DFT results

- atomic N adlayer on Al/Ir-terminated IrAl(110), in-plane cell area 1.02 nm²: r²SCAN+rVV10//rev-vdW-DF2 (remark: not checked against measurements; the surface itself rearranges; lies above a mixture of thinner and denser layers in rev-vdW-DF2) mean formation energy per adsorbate at 7.8 per nm², against N2(g) 0.21 eV, mean formation energy per adsorbate at 9.8 per nm², against N2(g) 0.26 eV
- initially bare Pt(111), after adsorbing 1.2 Br per nm², removal of one surface atom as Pt(g), 0.80 nm² cell: RPBE//r²SCAN+rVV10 (remark: not checked against measurements; an upper bound; r2SCAN+rVV10's magnetism here may be an artefact) energy cost of removal at the easiest site found, with any ligands abstracted from the surface 5.40 eV